DFT results

DFT (r2SCAN) gives a substitutional Rh impurity at the Al site in corundum (aluminium oxide) (most stable geometry for each charge state) (remark: the supercell may bias an open shell's anisotropy; not checked against measurements) a strain derivative of the defect formation energy, dE_f/dε, for biaxial tension in the (001) plane, q = +1, EF at the VBM of -66 meV/% and a first derivative of the defect formation energy with respect to tensile strain, [100] uniaxial stress, q = +1, Fermi level pinned at the top of the valence band of -23 meV/%.

hybrid DFT (HSE06) gives a substitutional Al impurity at the Sn site in cassiterite (stannic oxide) (most stable geometry for each charge state) (remark: the supercell may bias an open shell's anisotropy; not checked against measurements) a formation energy sensitivity to equibiaxial tensile strain in the (001) plane for the defect with charge 0, ∂E_form/∂ε of 77 meV/% and a slope of defect formation energy vs. axial tensile strain, uniaxial stress in the [100] direction, q = 0 of 16 meV/%.

DFT (r2SCAN) predicts that a defect pair of a substitutional Al impurity at the Hf site and a substitutional C impurity at the O site in ordered Hf₀.₅Zr₀.₅O₂ (Pc, monoclinic) (ordered alloy, lowest-energy configuration for each charge state) (remark: the supercell may bias an open shell's anisotropy; not checked against measurements) has a formation energy sensitivity to equibiaxial tensile strain in the (001) plane for the defect with charge 0, ∂E_form/∂ε of -12 meV/% and a slope of defect formation energy vs. axial tensile strain, uniaxial stress in the [100] direction, q = 0 of 32 meV/%.

hybrid DFT (HSE06) predicts that interstitial Si in alpha-quartz SiO2 (P3221) (in its lowest form at each charge) (remark: a doubtful state; depends on the cell's size; not checked against measurements) has a strain derivative of the defect formation energy, dE_f/dε, for biaxial tension in the (001) plane, q = +4, EF at the VBM of -5 meV/%, a lowest slope of formation energy vs. tensile strain among defect orientations, uniaxial stress along [100], charge +4, Fermi level at the valence band maximum of -18 meV/% and a strain coefficient of the formation energy (tension positive) for uniaxial loading along [100] with free lateral relaxation, most positive over orientations, charge +4, Fermi level at EV of 26 meV/%.

hybrid DFT (HSE06) gives a substitutional Cu impurity at the Ga site in beta-gallia (most stable geometry for each charge state) (remark: the supercell may bias an open shell's anisotropy; not checked against measurements) a formation energy sensitivity to equibiaxial tensile strain in the (001) plane for the defect with charge 0, ∂E_form/∂ε of 19 meV/% and a slope of defect formation energy vs. axial tensile strain, uniaxial stress in the [100] direction, q = 0 of 6 meV/%.

DFT (r2SCAN) predicts that Rh on Zr's site in monoclinic ZrO2 (P21/c) (in its lowest form at each charge) (remark: the supercell may bias an open shell's anisotropy; not checked against measurements) has a formation energy sensitivity to equibiaxial tensile strain in the (001) plane for the defect with charge 0, ∂E_form/∂ε of 119 meV/% and a slope of defect formation energy vs. axial tensile strain, uniaxial stress in the [100] direction, q = 0 of -1 meV/%.

hybrid DFT (HSE06) gives Li on Zn's site next to interstitial H in InGaZnO4 (P2/m) (with its cations ordered, in its lowest form at each charge) (remark: the supercell may bias an open shell's anisotropy; not checked against measurements) a strain derivative of the defect formation energy, dE_f/dε, for biaxial tension in the (001) plane, q = +1, EF at the VBM of 58 meV/% and a first derivative of the defect formation energy with respect to tensile strain, [100] uniaxial stress, q = +1, Fermi level pinned at the top of the valence band of 13 meV/%.

DD-r2SCAN predicts that interstitial Cu in monoclinic hafnium dioxide (most stable geometry for each charge state) (remark: the supercell may bias an open shell's anisotropy; not checked against measurements) has a strain derivative of the defect formation energy, dE_f/dε, for biaxial tension in the (001) plane, q = +2, EF at the VBM of -114 meV/% and a first derivative of the defect formation energy with respect to tensile strain, [100] uniaxial stress, q = +2, Fermi level pinned at the top of the valence band of -25 meV/%.

DFT (r2SCAN) gives a substitutional N impurity at the O site in zircon-type hafnium orthosilicate (most stable geometry for each charge state) (remark: the supercell may bias an open shell's anisotropy; not checked against measurements) a formation energy sensitivity to equibiaxial tensile strain in the (001) plane for the defect with charge 0, ∂E_form/∂ε of -44 meV/%, a minimum ∂E_form/∂ε over orientations, uniaxial tension along [100] with lateral relaxation, charge state 0 of -44 meV/% and a rate of change of the formation energy with uniaxial-stress tensile strain along [100], q = 0, highest value over orientations of 2 meV/%.

DFT (r2SCAN) predicts that N on O's site next to N on O's site in bixbyite In2O3 (Ia-3) (in its lowest form at each charge) (remark: the supercell may bias an open shell's anisotropy; not checked against measurements) has a lowest (most negative or least positive) strain derivative of the formation energy among defect orientations, (001) biaxial tension, charge state +1, Fermi level at the valence band maximum of -110 meV/%, an upper bound over defect orientations of the formation energy change per unit tensile biaxial strain in the (001) plane, charge +1, Fermi level at VBM of 50 meV/%, a lowest slope of formation energy vs. tensile strain among defect orientations, uniaxial stress along [110], charge +1, Fermi level at the valence band maximum of -37 meV/% and a strain coefficient of the formation energy (tension positive) for uniaxial loading along [110] with free lateral relaxation, most positive over orientations, charge +1, Fermi level at EV of 59 meV/%.

DFT (r2SCAN) gives a nitrogen–silicon divacancy in β-trisilicon tetranitride (most stable geometry for each charge state) (remark: the supercell may bias an open shell's anisotropy; not checked against measurements) a formation energy sensitivity to equibiaxial tensile strain in the (001) plane for the defect with charge 0, ∂E_form/∂ε of -172 meV/%, a minimum ∂E_form/∂ε over orientations, uniaxial tension along [100] with lateral relaxation, charge state 0 of -117 meV/% and a rate of change of the formation energy with uniaxial-stress tensile strain along [100], q = 0, highest value over orientations of -1 meV/%.

DD-r2SCAN gives a substitutional Ti impurity at the Mg site in magnesia (MgO) (most stable geometry for each charge state) (remark: the supercell may bias an open shell's anisotropy; not checked against measurements) a lowest (most negative or least positive) strain derivative of the formation energy among defect orientations, (001) biaxial tension, charge state +1, Fermi level at the valence band maximum of -58 meV/%, an upper bound over defect orientations of the formation energy change per unit tensile biaxial strain in the (001) plane, charge +1, Fermi level at VBM of -27 meV/%, a lowest slope of formation energy vs. tensile strain among defect orientations, uniaxial stress along [110], charge +1, Fermi level at the valence band maximum of -27 meV/% and a strain coefficient of the formation energy (tension positive) for uniaxial loading along [110] with free lateral relaxation, most positive over orientations, charge +1, Fermi level at EV of -13 meV/%.

DD-r2SCAN gives a defect pair of a substitutional N impurity at the O site and an O vacancy defect in argutite (germanium oxide) (most stable geometry for each charge state) (remark: the supercell may bias an open shell's anisotropy; not checked against measurements) a strain derivative of the defect formation energy, dE_f/dε, for biaxial tension in the (001) plane, q = +2, EF at the VBM of -60 meV/% and a first derivative of the defect formation energy with respect to tensile strain, [100] uniaxial stress, q = +2, Fermi level pinned at the top of the valence band of -16 meV/%.